## Cu substituting for Co at the coincidence interface of Si-terminated CoSi2(111) with β-Si3N4(0001), most stable site, solute coverage 1 atom per 0.49 nm², 4:1 coincidence cell, 0° rotation, Si3N4 strained -1.2% and -1.2%
r2SCAN results
remark: an idealized interface, with no sites tried inside the Si3N4
shortest Cu-Si distance from the solute: 2.34 Å
Bader charge of solute Cu: -0.50 e
atomic volume of the Cu solute (Voronoi): 13.6 Å³